First-principles data

When tetragonal AuPt₆Cr (P4/mmm, tetragonal) (ferromagnetic (110) sheets with alternating magnetization) is calculated with r²SCAN, the density of states N(E) averaged over approximately EF ± 0.4 eV is 1.029 states/eV per atom and the maximum site-projected spin moment is 3.110 μ_B. When Zr5S2Se4Te4 (P3m1) (on the lattice of Pt5S2Se4Te4) is calculated with rev-vdW-DF2, the density of states N(E) averaged over approximately EF ± 0.4 eV is 0.344 states/eV per atom. We ran AM05 on monoclinic V₂NiS₄ (C2/m, monoclinic) and found that its density of states N(E) averaged over approximately EF ± 0.4 eV is 0.685 states/eV per atom. When rock-salt ZrN is calculated with GGA-PBEsol, the density of states N(E) averaged over approximately EF ± 0.4 eV is 0.316 states/eV per atom, the Voigt–Reuss–Hill shear modulus is 164.1 GPa, the E_Hill is 409.4 GPa, the Voigt-Reuss-Hill Poisson ratio ν_VRH is 0.247, the polycrystalline longitudinal elastic wave velocity vl is 8.130 km/s and the vt (polycrystal) is 4.710 km/s. As measured, it has a shear modulus of 153 GPa (rock salt, average shear modulus), a Young's modulus of 510 GPa (fcc) and a Poisson's ratio of 0.25. We ran vdW-DF2 on InSbTe3 (Cmm2) and found that its density of states N(E) averaged over approximately EF ± 0.4 eV is 0.383 states/eV per atom. We ran rev-vdW-DF2 on trigonal Pt₄TaS₇Se₃ (P3m1, trigonal) and found that its density of states N(E) averaged over approximately EF ± 0.4 eV is 0.249 states/eV per atom. When monoclinic Mo₃TiSi₈ (Pm, monoclinic) (with the lattice vectors of TiMo₃Ge₈) is calculated with MS-B86bl, the density of states N(E) averaged over approximately EF ± 0.4 eV is 0.388 states/eV per atom. When trigonal VTi₃C₂P₂ (P3̄m1, trigonal) is calculated with r2SCAN+SOC, the density of states N(E) averaged over approximately EF ± 0.4 eV is 0.426 states/eV per atom. When tetragonal YSb₂ (P4/nmm, tetragonal) is calculated with r²SCAN, the density of states N(E) averaged over approximately EF ± 0.4 eV is 0.534 states/eV per atom. When cubic YB₁₂ (Fm3̄m, cubic) (with the lattice vectors of UB₁₂) is calculated with HSE06, the density of states N(E) averaged over approximately EF ± 0.4 eV is 0.064 states/eV per atom. We ran r²SCAN on rhombohedral VRe₃S₄Te₄ (R3m, rhombohedral) and found that its density of states N(E) averaged over approximately EF ± 0.4 eV is 0.392 states/eV per atom. When orthorhombic Ni₇CoB₄ (Cmm2, orthorhombic) is calculated with GGA-PBEsol, the density of states N(E) averaged over approximately EF ± 0.4 eV is 0.720 states/eV per atom, the degree of spin polarisation around EF is -7.49 %, the Voigt–Reuss–Hill shear modulus is 115.3 GPa, the E_Hill is 304.4 GPa, the maximum site-projected spin moment is 0.498 μ_B and the Voigt-Reuss-Hill Poisson ratio ν_VRH is 0.320. When monoclinic PtNiTa (C2/m, monoclinic) is calculated with GGA-PBEsol, the density of states N(E) averaged over approximately EF ± 0.4 eV is 0.499 states/eV per atom. When cubic Ni₂GeS₄ (Fd3̄m, cubic) (+1.5% (001) biaxial strain) is calculated with GGA-PBEsol, the density of states N(E) averaged over approximately EF ± 0.4 eV is 0.655 states/eV per atom, the elastic strain energy is 1.703 meV per atom and the mean in-plane stress σ∥ (positive = tensile) is 1.042 GPa. When orthorhombic RuTiZrCa₃O₉ (Amm2, orthorhombic) is calculated with HSE06, the density of states N(E) averaged over approximately EF ± 0.4 eV is 0.052 states/eV per atom, the degree of spin polarisation around EF is -100 % and the maximum site-projected spin moment is 1.287 μ_B. We ran vdW-DF-C09 on Sn2SSe3 (Pmm2) and found that its density of states N(E) averaged over approximately EF ± 0.4 eV is 0.215 states/eV per atom.